DFT results

the reaction MoO2F2* → MoO2F* + F* on Mo(110) precovered with 23.2 B per nm² (1.12 nm² cell) was studied in harmonic transition-state theory on r²SCAN+rVV10//rev-vdW-DF2 (remark: the same calculation in rev-vdW-DF2 missed its lab check on clean surfaces' barriers; may be too fast, as any rise to the separated fragments isn't counted), where its 200 °C forward rate constant, log10(k/s⁻¹) equals 9.4, its 300 °C forward rate constant, log10(k/s⁻¹) equals 9.8, its 400 °C forward rate constant, log10(k/s⁻¹) equals 10.1 and its log10 of the probability of reaction per surface impingement from the gas at 300 °C equals -2.4.
the ligand detachment step from RuO(hfac)* to RuO* + hfac* at the Ru(0001) surface (hfac: hexafluoroacetylacetonate) was studied in harmonic transition-state theory on rev-vdW-DF2 (remark: this method missed its lab check on barriers), where its 200 °C forward rate constant, log10(k/s⁻¹) equals 5.2, its 300 °C forward rate constant, log10(k/s⁻¹) equals 6.6, its 400 °C forward rate constant, log10(k/s⁻¹) equals 7.5 and its log10 of the backward rate constant in site⁻¹ s⁻¹ at 300 °C and unit coverages equals 6.9.